Computed values

bare (100) face of Si with tilted dimers in p(2×2) periodicity, one impact of a neutral 25 eV H atom, impacting along the normal, in-plane distances 1.79 Å from the uppermost Si and 0.84 Å from an Si 1.4 Å below the top, at 0 K | PBEsol on r²SCAN geometries (remark: not checked against measurements; the pseudopotentials make the closest collision's repulsion too low; a longer run might end differently; one trajectory, not a mean; too near zero to tell its sign) | lasting energy change (of the relaxed slab and whatever left it, at rest, over the untouched slab and the free projectile) 0.17 eV
(0001) face of α-quartz SiO₂ bearing 9.7 geminal Si–OH per nm², after 2.8 HCl per nm² were added, one impact of a neutral 25 eV Ar atom, incident along the normal, on a line that passes 1.88 Å from Cl 2.1 Å above the top and 0.48 Å from H 0.6 Å above the top, slab at 0 K | r²SCAN+rVV10 on r²SCAN geometries (remark: not checked against measurements; one trajectory, not a mean; too near zero to tell its sign) | lasting energy change (of the relaxed slab and whatever left it, at rest, over the untouched slab and the free projectile) 0.77 eV
rearranged form of amorphous Si3N4 with F and NH, one impact of a neutral 50 eV Ar atom, incident at 75° from the normal, on a line that passes 0.80 Å from H 0.7 Å above the top and 1.53 Å from N at the top, slab at 0 K | r²SCAN (remark: not checked against measurements; a longer run might end differently; one trajectory, not a mean; a learned potential made the glass) | lasting energy change (of the relaxed slab and whatever left it, at rest, over the untouched slab and the free projectile) 2.88 eV
GaN(0001) with an Cl to top-Ga ratio of 3:4, one impact of a neutral 35 eV Ar atom, normal incidence, aimed 0.1 Å from the highest atom (Cl), path passing 0.13 Å from Cl 2.1 Å above the top and 0.40 Å from Ga at the top, slab at 0 K | RPBE on r²SCAN geometries (remark: not checked against measurements; one trajectory, not a mean; too near zero to tell its sign) | lasting energy change (of the relaxed slab and whatever left it, at rest, over the untouched slab and the free projectile) -0.04 eV
bare W(100), one impact of a neutral 25 eV He atom, incident along the normal, on a line that passes 0.90 Å from W at the top and 1.31 Å from W 1.5 Å below the top, slab at 0 K | RPBE on r²SCAN geometries (remark: not checked against measurements; one trajectory, not a mean) | lasting energy change (of the relaxed slab holding the He and whatever left it, at rest, over the untouched slab and the free projectile) 6.52 eV
fluorinated monoclinic HfO2(-111), with 18.3 F per nm², after adding 3.1 HF per nm², one impact of a neutral 25 eV Ar atom, incident along the normal, aimed at a point 0.1 Å from the highest Hf atom, on a line that passes 0.82 Å from F 1.7 Å above the top and 0.10 Å from Hf at the top, slab at 0 K | r²SCAN+rVV10 on r²SCAN geometries (remark: not checked against measurements; a longer run might end differently; one trajectory, not a mean) | lasting energy change (of the relaxed slab and whatever left it, at rest, over the untouched slab and the free projectile) 1.66 eV
non-crystalline Al₂O₃ with F, in reconstructed form, one impact of a neutral 50 eV Ar atom, normal incidence, aimed 0.1 Å from the highest atom (F), path passing 0.07 Å from F 1.3 Å above the top and 0.98 Å from Al at the top, slab at 0 K | r²SCAN+rVV10 on r²SCAN geometries (remark: not checked against measurements; one trajectory, not a mean; a learned potential made the glass) | lasting energy change (of the relaxed slab and whatever left it, at rest, over the untouched slab and the free projectile) 1.21 eV
bare a-InGaZnO₄ surface, one impact of a neutral 25 eV Ar atom, incident along the normal, aimed at a point 0.1 Å from the middle of the widest gap between the top atoms, trajectory axis 1.13 Å from O sitting 1.8 Å below the top and 1.83 Å from Zn sitting 2.4 Å below the top, slab temperature 0 K | r²SCAN+rVV10 on r²SCAN geometries (remark: not checked against measurements; one trajectory, not a mean; a learned potential made the glass) | lasting energy change (of the relaxed slab and whatever left it, at rest, over the untouched slab and the free projectile) 2.15 eV
substrate-free single-layer h-BN, one impact of a neutral 5 eV F atom, incident along the normal, on a line that passes 0.71 Å from B at the top and 0.73 Å from N at the top, slab at 0 K | r²SCAN+rVV10 on r²SCAN geometries (remark: not checked against measurements; one trajectory, not a mean) | lasting energy change (of the relaxed slab holding the F and whatever left it, at rest, over the untouched slab and the free projectile) -1.46 eV
slab of Si₀.₅Ge₀.₅(100)-(2×1) with one H at each end of every surface dimer, one impact of a neutral 25 eV Ar atom, normal incidence, impact parameter 0.67 Å to H (1.4 Å above the top) and 1.18 Å to Ge (at the top), slab at 0 K | r²SCAN (remark: not checked against measurements; a longer run might end differently; one trajectory, not a mean) | lasting energy change (of the relaxed slab holding the Ar and whatever left it, at rest, over the untouched slab and the free projectile) 9.26 eV